H loss from adsorbed N₂H₄ to give NH₂NH* and H* on Mo(321) after preadsorption of 2.4 C5H5 per nm², A = 1.67 nm² by optB88-vdW//rev-vdW-DF2 (remark: not checked against measurements; the layer has a lower arrangement that the search missed) => ΔEr (each adsorbed species calculated separately) -0.78 eV
CHCHCCHO* → CHCHCCH* + O* on Ir(100) by optB88-vdW//rev-vdW-DF2 (remark: not checked against measurements) => ΔEr (each adsorbed species calculated separately) 0.01 eV
reaction Si(CH3)2(N(C(CH3)(NCH(CH3)2))(CH(CH3)2))* → iPr-amd* + Si(CH3)2* on Co(0001), iPr-amd: N,N'-diisopropylacetamidinate by RPBE//rev-vdW-DF2 (remark: not checked against measurements) => ΔEr (each adsorbed species calculated separately) -0.54 eV
bond-breaking step Al(CH₃)ClI* → AlClI* + CH₃* on the Al/Cu-terminated (101) slab of θ-CuAl₂ by rev-vdW-DF2 (remark: this method puts whole depositions too far uphill) => ΔEr (each adsorbed species calculated separately) 0.21 eV